Computed values

- tetragonal Rb₄PuO₅ (space group #87): r2SCAN E_f -2.13 eV/atom
- monoclinic Rb₂Zn₂Se₂S (space group #12): r²SCAN+rVV10 E_f -1.12 eV/atom
- monoclinic C₄H₆O₄Zn (space group #14): r²SCAN+rVV10 E_f -0.76 eV/atom
- monoclinic Zr₂CuGa₂ (space group #12): r2SCAN E_f -0.59 eV/atom
- monoclinic HfTeSe₄ (space group #12): r²SCAN+rVV10 E_f -0.76 eV/atom
- cubic Tl₂NiVF₆ (space group #225): r²SCAN+U E_f -2.39 eV/atom
- orthorhombic CaAg₁₀Ga₂ (space group #69): r2SCAN E_f -0.09 eV/atom
- cubic Ba₄PuNb₃O₁₂ (space group #229): r²SCAN+U E_f -3.22 eV/atom
- monoclinic Rb₂TlAs (space group #11): r²SCAN+rVV10 E_f -0.42 eV/atom
- monoclinic Gd₂Re₃B₆ (space group #15): r2SCAN E_f -0.55 eV/atom
- tetragonal BaCuCm₂O₅ (space group #127): r2SCAN E_f -2.79 eV/atom
- TaP2O7 (space group P21): r2SCAN E_f -2.49 eV/atom
- monoclinic C₁₀H₈HgI₂N₂S₂ (space group #15): r²SCAN+rVV10 E_f -0.01 eV/atom
- Sr3Cu2RuO9 (space group P-3m1): r²SCAN+U E_f -1.82 eV/atom
- trigonal Ag₆Zn₃F₁₄ (space group #143): r2SCAN E_f -1.70 eV/atom
- ScMgAu (space group P-62m): r2SCAN E_f -0.65 eV/atom
- tetragonal MnAg₃Au₁₂ (space group #123): r2SCAN E_f -0.10 eV/atom
- triclinic ZrCl₂ (space group #2): r²SCAN+rVV10 E_f -1.96 eV/atom [lab value: ZrCl2 (phase not stated): formation enthalpy -1.734 eV/atom (298.15 K)]
- hexagonal ordered W₀.₅Mo₀.₅Co₃ (space group #187): r2SCAN E_f 0.10 eV/atom
- monoclinic Ba₂O(OH)₂ (space group #12): r2SCAN E_f -2.15 eV/atom
- monoclinic CrP₅O₁₅ (space group #11): r²SCAN+U+rVV10 E_f -2.10 eV/atom
- monoclinic Li₂MnPuSe₄ (space group #10): r2SCAN E_f -1.37 eV/atom
- tetragonal Rh₂MnGa (space group #123): r2SCAN E_f -0.66 eV/atom
- monoclinic Na₃Al(HPO₄)(PO₄)(OH) (space group #12): r2SCAN E_f -2.36 eV/atom
- Hf2ZrFe4As4 (space group Pm): r2SCAN E_f -0.60 eV/atom
- rhombohedral Co₂FeRhSe₆ (space group #146): r2SCAN E_f -0.31 eV/atom
- triclinic C₁₀H₁₄Cl₂N₂O₂Pd (space group #2): r²SCAN+rVV10 E_f -0.21 eV/atom
- rhombohedral TlNi(BO₃)₂ (space group #148): r²SCAN+U E_f -1.77 eV/atom
- Rb2KUBr6 (space group C2/m): r²SCAN+U E_f -1.93 eV/atom
- monoclinic RbNaFe₂Br₈ (space group #12): r²SCAN+U+rVV10 E_f -1.06 eV/atom
- Mn3Ti3Sb2O16 (space group P1): r²SCAN+U E_f -2.27 eV/atom
- LiIn2S3Br (space group R-3m): r2SCAN E_f -1.01 eV/atom